ωB97M-V/SMD//B3LYP-D4 predicts that the solution-phase oxidation by HO2⁻ of the Ge–Sn linkage in GeF3–SnH3 (a cluster mimicking GeSn, with water as solvent) (extra explicit H2O: 3, etchant: 1 mol/L, reaction type: multistep oxidation) (remark: this method missed its lab check) has an electronic energy of the fourth intermediate relative to the separated reactants (with the bond broken and nothing in its place) of -116.4 kJ/mol and an electronic energy of the product complex relative to the separated reactants of -492.0 kJ/mol.